1. Ti3CN2 (I4/mmm): PBEsol volume 9.5 Å³/atom
2. AgHfSn (P-62m, hexagonal): PET-OMAD-S (machine-learned potential) bulk modulus 109 GPa
3. ordered Ge1.5Si1.5N4 (Pm, monoclinic), +2.25% equibiaxial strain in (001): HSE06@PBE calculated band gap 4.38 eV
4. Li2GaAlO4 (C2/m), +2% biaxial strain in the (001) plane: PBE0@PBE calculated band gap 6.82 eV
5. SiGe (Pmm2), +2.4% biaxial strain in the (001) plane, other dimensions held: vdW-DF calculated smallest direct gap 0.195 eV
6. F4KMnRb (I4mm, tetragonal): PBEsol+U largest spin moment on one atom 4.532 μB, hole mass (harmonic mean over directions) 1.091 m_e
7. Ag6ZnSi (Pmm2): PET-OMat-S (machine-learned potential) formation energy 0.05 eV/atom
8. Fe6CoPd5 (P4/mmm): MACE-MPA-0 (machine-learned potential) lowest optical phonon at the zone centre (negative if imaginary) 81.07 cm⁻¹
9. VW2 (Fmmm, orthorhombic): PBEsol lattice constant a 3.099 Å, lattice constant b 4.429 Å, lattice constant c 12.98 Å, density 15.60 g/cm³, mean distance to the nearest neighbour 2.629 Å, shortest distance from W to its first shell of neighbours 2.629 Å
10. Al2Ga2InN5 (Cm, monoclinic): r²SCAN (remark: doubtful) hole mass (harmonic mean over directions) 1.059 m_e
11. NbO8ScTaY (P2, monoclinic): PBEsol hole mass (harmonic mean over directions) 1.923 m_e
12. GeSi2N4 (Pm): GFN1-xTB (tight binding) volume 11.8 Å³/atom
13. MoSe2, sheet: PET-OMAD-S (machine-learned potential) formation energy -0.57 eV/atom
14. IrNiSi4 (R-3m, rhombohedral), in the unit cell of CoNiSi4: PBE calculated band gap 0.00 eV
15. CaGaGeH (P3m1, trigonal), +2% equibiaxial strain in (0001): revPBE mean electron effective mass 0.21 m_e
16. Al2NP (P-4m2, tetragonal): PBEsol lowest optical phonon at the zone centre (negative if imaginary) 203.9 cm⁻¹